Calculated properties

r2SCAN meta-GGA gives Cd1 Te4 V2 (space group C2/m) a formation energy of -0.51 eV/atom.

GAM predicts that NaGaH4 (space group Cmcm) has a formation energy of -0.05 eV/atom.

MS-B86bl predicts that ordered Sn₀.₁₂₅Ge₀.₈₇₅ (space group P3m1) (remark: doubtful: it includes the strain energy of another functional's geometry) has a formation energy of 0.05 eV/atom.

MS2 gives Cs3 Fr1 H4 Pt2 (space group Amm2) a formation energy of -0.24 eV/atom.

RPA@r²SCAN gives ZrTiGe2O8 (space group Immm) a formation energy of -2.58 eV/atom.

BEEF-vdW predicts that Nb2 Pd1 Ti3 (space group P4/mmm) has a formation energy of -0.17 eV/atom.

DFT (PBEsol) gives C4 Ru2 V1 W1 (space group Pmm2) a formation energy of 0.01 eV/atom.

r2SCAN meta-GGA gives O4 Sc2 Sr1 (space group Fd-3m) a formation energy of -3.60 eV/atom.

SCAN predicts that B4 W1 Y1 (space group P6/mmm) has a formation energy of -0.43 eV/atom.

r2SCAN meta-GGA gives alpha-BiB₃O₆ a formation energy of -2.32 eV/atom.

DFT (PBEsol) predicts that Al1 Ga2 P3 (space group C222₁) has a formation energy of -0.46 eV/atom.

r²SCAN+rVV10 gives Be1 Hg1 Mn1 Se3 (space group Imm2) (remark: not the ground state; doubtful: it includes the strain energy of another functional's geometry) a formation energy of -0.62 eV/atom.

PET-OMat-S (machine-learned potential) gives Cd2 Se3 Zn1 (space group Cmc2₁) a formation energy of -0.64 eV/atom.

rSCAN predicts that Mo2GaC MAX phase (space group P63/mmc) (remark: doubtful: it includes the strain energy of another functional's geometry) has a formation energy of -0.20 eV/atom.

PET-OMat-S (machine-learned potential) predicts that ordered RbLiS₀.₅Se₀.₅ (space group P4mm) has a formation energy of -1.19 eV/atom.

HSE06 hybrid DFT predicts that AlPO2S2 (space group P1) has a formation energy of -1.67 eV/atom.

TPSS gives Ir1 Rh3 (space group Pm-3m) a formation energy of -0.01 eV/atom.

BLYP gives Ni1 Pd1 Sn1 Ti1 (space group F-43m) (remark: doubtful: it includes the strain energy of another functional's geometry) a formation energy of -0.29 eV/atom.

DFT (PBEsol) predicts that Sr2ZnCd3Al2Si2 (space group C2) has a formation energy of -0.28 eV/atom.

DFT (PBEsol) predicts that CuHg2GaSeS3 (space group P1) has a formation energy of -0.39 eV/atom.

HSE06 hybrid DFT predicts that Ca1 Pd1 Si1 (space group P4/nmm) has a formation energy of -0.74 eV/atom.

DFT-LDA gives AlB2-type CrB₂ (space group P6/mmm) (remark: doubtful) a formation energy of -0.38 eV/atom. In the lab, CrB2 (P6/mmm) shows a formation enthalpy of -30 kcal/mol (298 K).

PET-OMat-S (machine-learned potential) gives Al1 As3 In5 N3 (space group P3m1) a formation energy of 0.04 eV/atom.

optB88-vdW predicts that ordered GaP₀.₂₅As₀.₂₅Sb₀.₅ (space group R3m) (remark: doubtful: it includes the strain energy of another functional's geometry) has a formation energy of -0.20 eV/atom.

revTPSS predicts that In1 Mg5 (space group P-62m) has a formation energy of -0.05 eV/atom.

DFT (PBEsol) predicts that Ba1 Nb1 O7 Sr1 Ta1 (space group P1) (remark: doubtful: it relaxed to a cell whose proportions differ from the given one's by over 8%) has a formation energy of -2.95 eV/atom.

PET-MAD-S 1.6+D3(BJ) (machine-learned potential) gives Al1 Ga1 In1 N3 (space group P3m1) a formation energy of -0.76 eV/atom.

DFT-LDA gives scheelite-type SrMoO₄ (space group I4₁/a) a formation energy of -2.88 eV/atom. Measurements on SrMoO4 (I41/a) find a formation enthalpy of -370 kcal/mol (298 K).

SevenNet-l3i5 (machine-learned potential) predicts that Ir1 Nb1 W2 (space group P4₂/mmc) has a formation energy of -0.27 eV/atom.

optPBE-vdW predicts that BiSb5O8S (space group P1) has a formation energy of -1.32 eV/atom.

HSE06 hybrid DFT predicts that Ta2NbIrNi2 (space group I4mm) has a formation energy of -0.26 eV/atom.

r²SCAN+D3(BJ) gives As1 Hg3 P3 Sb2 (space group P31m) a formation energy of 0.12 eV/atom.